{"compound": "ullmannite NiSbS", "method": "r²SCAN", "electrons per atom (filled shells, Ni 3d)": 8.8, "band centre from the Fermi level (filled shells, Ni 3d) [eV]": -2.34, "electrons per atom (filled shells, Sb 5s)": 1.8, "band centre from the Fermi level (filled shells, Sb 5s) [eV]": -9.47, "electrons per atom (filled shells, Sb 5p)": 3.0, "band centre from the Fermi level (filled shells, Sb 5p) [eV]": -4.04}
{"compound": "IrRuKO6", "space_group": "P312", "method": "r²SCAN", "electrons per atom (filled shells, O 2p)": 4.8, "band centre from the valence band top (filled shells, O 2p) [eV]": -3.83}
{"compound": "Cu2YGe", "space_group": "Cmcm", "method": "r²SCAN", "electrons per atom (filled shells, Y 4d)": 2.3, "band centre from the Fermi level (filled shells, Y 4d) [eV]": -2.35, "electrons per atom (filled shells, Cu 3d)": 9.7, "band centre from the Fermi level (filled shells, Cu 3d) [eV]": -3.01, "electrons per atom (filled shells, Ge 4s)": 1.4, "band centre from the Fermi level (filled shells, Ge 4s) [eV]": -8.75}
{"compound": "ZrLa4N4", "space_group": "R-3m", "method": "r²SCAN+rVV10", "electrons per atom (filled shells, N 2p)": 3.9, "band centre from the Fermi level (filled shells, N 2p) [eV]": -3.42}
{"compound": "Cu2SrGeSi", "space_group": "I4mm", "method": "r²SCAN", "electrons per atom (filled shells, Si 3p)": 3.4, "band centre from the Fermi level (filled shells, Si 3p) [eV]": -2.91}
{"compound": "PaHICl", "space_group": "R3m", "method": "r²SCAN+rVV10", "electrons per atom (filled shells, Pa 6d)": 2.2, "band centre from the Fermi level (filled shells, Pa 6d) [eV]": -5.23, "electrons per atom (filled shells, Pa 5f)": 2.0, "band centre from the Fermi level (filled shells, Pa 5f) [eV]": -1.00, "electrons per atom (filled shells, H 1s)": 1.0, "band centre from the Fermi level (filled shells, H 1s) [eV]": -5.42}
{"compound": "MoGaAl", "space_group": "P-1", "method": "r²SCAN", "electrons per atom (filled shells, Al 3p)": 2.0, "band centre from the Fermi level (filled shells, Al 3p) [eV]": -3.74}
{"compound": "Zn5Ca6Ge", "space_group": "Cmmm", "method": "r²SCAN", "electrons per atom (filled shells, Zn 3d)": 10, "band centre from the Fermi level (filled shells, Zn 3d) [eV]": -7.23, "electrons per atom (filled shells, Ge 4s)": 1.8, "band centre from the Fermi level (filled shells, Ge 4s) [eV]": -8.01, "electrons per atom (filled shells, Ge 4p)": 4.2, "band centre from the Fermi level (filled shells, Ge 4p) [eV]": -1.64}
{"compound": "C24H28O11S2", "space_group": "C2", "method": "r²SCAN+rVV10", "electrons per atom (filled shells, C 2p)": 2.8, "band centre from the valence band top (filled shells, C 2p) [eV]": -4.33, "electrons per atom (filled shells, H 1s)": 0.7, "band centre from the valence band top (filled shells, H 1s) [eV]": -4.71, "electrons per atom (filled shells, O 2p)": 4.6, "band centre from the valence band top (filled shells, O 2p) [eV]": -3.35}
{"compound": "C4H3N3O4Zn", "space_group": "Pca21", "method": "r²SCAN+rVV10", "electrons per atom (filled shells, N 2p)": 3.1, "band centre from the valence band top (filled shells, N 2p) [eV]": -5.24, "electrons per atom (filled shells, H 1s)": 0.7, "band centre from the valence band top (filled shells, H 1s) [eV]": -6.00}
{"compound": "C24H24FeN6O2Se2", "space_group": "P-1", "method": "r²SCAN+rVV10", "electrons per atom (filled shells, C 2p)": 2.5, "band centre from the valence band top (filled shells, C 2p) [eV]": -6.68, "electrons per atom (filled shells, O 2p)": 4.6, "band centre from the valence band top (filled shells, O 2p) [eV]": -6.13, "electrons per atom (filled shells, Se 4p)": 4.3, "band centre from the valence band top (filled shells, Se 4p) [eV]": -3.07}
{"compound": "AlPd9La2", "space_group": "Cmmm", "method": "r²SCAN", "electrons per atom (filled shells, La 5d)": 1.9, "band centre from the Fermi level (filled shells, La 5d) [eV]": -2.80, "electrons per atom (filled shells, La 4f)": 0.2, "band centre from the Fermi level (filled shells, La 4f) [eV]": -2.19, "electrons per atom (filled shells, Pd 4d)": 9.3, "band centre from the Fermi level (filled shells, Pd 4d) [eV]": -2.78}
{"compound": "Au2F5", "space_group": "C2/c", "method": "r²SCAN", "electrons per atom (filled shells, Au 5d)": 8.9, "band centre from the valence band top (filled shells, Au 5d) [eV]": -3.55, "electrons per atom (filled shells, F 2p)": 5.5, "band centre from the valence band top (filled shells, F 2p) [eV]": -4.51}
{"compound": "HfMnRh2", "space_group": "Fm-3m", "method": "r²SCAN", "electrons per atom (filled shells, Hf 5d)": 2.9, "band centre from the Fermi level (filled shells, Hf 5d) [eV]": -3.50, "electrons per atom (filled shells, Mn 3d)": 5.4, "band centre from the Fermi level (filled shells, Mn 3d) [eV]": -3.41, "electrons per atom (filled shells, Rh 4d)": 8.4, "band centre from the Fermi level (filled shells, Rh 4d) [eV]": -3.29}
{"compound": "Li2FrH3", "space_group": "Cmcm", "method": "r²SCAN", "electrons per atom (filled shells, H 1s)": 1.6, "band centre from the valence band top (filled shells, H 1s) [eV]": -0.72}
{"compound": "Pd4Zn3In2", "space_group": "C2/m", "method": "r²SCAN", "electrons per atom (filled shells, In 5p)": 2.6, "band centre from the Fermi level (filled shells, In 5p) [eV]": -3.84}
{"compound": "Bi4InPd15", "space_group": "P4/mmm", "method": "r²SCAN", "electrons per atom (filled shells, Pd 4d)": 9.3, "band centre from the Fermi level (filled shells, Pd 4d) [eV]": -2.93, "electrons per atom (filled shells, In 5s)": 1.2, "band centre from the Fermi level (filled shells, In 5s) [eV]": -6.10, "electrons per atom (filled shells, In 5p)": 1.9, "band centre from the Fermi level (filled shells, In 5p) [eV]": -3.96}
{"compound": "Zn4RuLa", "space_group": "Cmmm", "method": "r²SCAN", "electrons per atom (filled shells, Zn 3d)": 10, "band centre from the Fermi level (filled shells, Zn 3d) [eV]": -7.36}
{"compound": "RuNiV6", "space_group": "Pm-3", "method": "r²SCAN", "electrons per atom (filled shells, V 3d)": 4.0, "band centre from the Fermi level (filled shells, V 3d) [eV]": -1.76, "electrons per atom (filled shells, Ni 3d)": 8.7, "band centre from the Fermi level (filled shells, Ni 3d) [eV]": -2.65, "electrons per atom (filled shells, Ru 4d)": 7.3, "band centre from the Fermi level (filled shells, Ru 4d) [eV]": -3.18}
{"compound": "Pt3P2", "space_group": "C2/c", "method": "r²SCAN", "electrons per atom (filled shells, Pt 5d)": 8.7, "band centre from the Fermi level (filled shells, Pt 5d) [eV]": -4.15, "electrons per atom (filled shells, P 3p)": 3.4, "band centre from the Fermi level (filled shells, P 3p) [eV]": -5.28}
{"compound": "Y(HSO4)3·H2O", "space_group": "P-1", "method": "r²SCAN", "electrons per atom (filled shells, Y 4d)": 1.1, "band centre from the valence band top (filled shells, Y 4d) [eV]": -4.50, "electrons per atom (filled shells, H 1s)": 0.4, "band centre from the valence band top (filled shells, H 1s) [eV]": -7.64, "electrons per atom (filled shells, S 3p)": 1.3, "band centre from the valence band top (filled shells, S 3p) [eV]": -6.28}
{"compound": "RhMg2", "space_group": "Cmcm", "method": "r²SCAN", "electrons per atom (filled shells, Rh 4d)": 9.0, "band centre from the Fermi level (filled shells, Rh 4d) [eV]": -1.96}
{"compound": "MnHo6Te2", "space_group": "P-62m", "method": "r²SCAN+rVV10", "electrons per atom (filled shells, Te 5p)": 4.4, "band centre from the Fermi level (filled shells, Te 5p) [eV]": -4.57}
{"compound": "C6H16Cu2F4N2O6P2", "space_group": "P21/c", "method": "r²SCAN+rVV10", "electrons per atom (filled shells, N 2p)": 3.9, "band centre from the valence band top (filled shells, N 2p) [eV]": -7.10, "electrons per atom (filled shells, H 1s)": 0.6, "band centre from the valence band top (filled shells, H 1s) [eV]": -5.67, "electrons per atom (filled shells, Cu 3d)": 9.2, "band centre from the valence band top (filled shells, Cu 3d) [eV]": -1.64}
{"compound": "MoLu2Ba3O9", "space_group": "P-3m1", "method": "r²SCAN", "electrons per atom (filled shells, Ba 5p)": 5.9, "band centre from the valence band top (filled shells, Ba 5p) [eV]": -11.27, "electrons per atom (filled shells, Lu 5d)": 1.4, "band centre from the valence band top (filled shells, Lu 5d) [eV]": -2.64, "electrons per atom (filled shells, Lu 4f)": 14, "band centre from the valence band top (filled shells, Lu 4f) [eV]": -1.48}
{"compound": "NpCrOS2", "space_group": "C2/m", "method": "r²SCAN", "electrons per atom (filled shells, O 2p)": 4.7, "band centre from the Fermi level (filled shells, O 2p) [eV]": -5.21, "electrons per atom (filled shells, S 3p)": 4.6, "band centre from the Fermi level (filled shells, S 3p) [eV]": -4.02}
{"compound": "Y5CaS6", "space_group": "C2/m", "method": "r²SCAN", "electrons per atom (filled shells, Y 4d)": 2.2, "electrons per atom (filled shells, S 3p)": 4.8, "band centre from the Fermi level (filled shells, S 3p) [eV]": -5.45}
{"compound": "Zr2CrB6", "space_group": "P6/mmm", "method": "r²SCAN", "electrons per atom (filled shells, Zr 4d)": 3.0, "band centre from the Fermi level (filled shells, Zr 4d) [eV]": -3.74, "electrons per atom (filled shells, Cr 3d)": 4.9, "band centre from the Fermi level (filled shells, Cr 3d) [eV]": -2.43, "electrons per atom (filled shells, B 2p)": 2.5, "band centre from the Fermi level (filled shells, B 2p) [eV]": -4.87}
{"compound": "InPt2Zr2", "space_group": "P42/mnm", "method": "r²SCAN", "electrons per atom (filled shells, In 5p)": 2.4, "band centre from the Fermi level (filled shells, In 5p) [eV]": -2.89}
{"compound": "Mn4Bi3LaO12", "space_group": "Pm", "method": "r²SCAN+U", "electrons per atom (filled shells, Bi 6p)": 1.3, "band centre from the valence band top (filled shells, Bi 6p) [eV]": -4.72, "electrons per atom (filled shells, Mn 3d)": 4.9, "band centre from the valence band top (filled shells, Mn 3d) [eV]": -4.07, "electrons per atom (filled shells, O 2p)": 5.0, "band centre from the valence band top (filled shells, O 2p) [eV]": -3.63}
{"compound": "BaAu11Sn", "space_group": "C2/m", "method": "r²SCAN", "electrons per atom (filled shells, Ba 5p)": 6.0, "band centre from the Fermi level (filled shells, Ba 5p) [eV]": -13.61, "electrons per atom (filled shells, Au 5d)": 9.8, "band centre from the Fermi level (filled shells, Au 5d) [eV]": -4.41, "electrons per atom (filled shells, Sn 5s)": 1.6, "band centre from the Fermi level (filled shells, Sn 5s) [eV]": -8.05}
{"compound": "CdBa2B6O12", "space_group": "R-3", "method": "r²SCAN", "electrons per atom (filled shells, O 2p)": 5.0, "band centre from the valence band top (filled shells, O 2p) [eV]": -2.96}